According to DFT-r2SCAN, a defect pair of scandium replacing hafnium and tantalum replacing hafnium in ordered Hf0.5Zr0.5O2 [#7] (polar orthorhombic phase, Hf and Zr in alternate (001) planes, charge 0, atom: Sc with 7 O at 2.06 to 2.42 Å, part of the defect) has a Sc Bader charge q (ground state) of 2.12 e.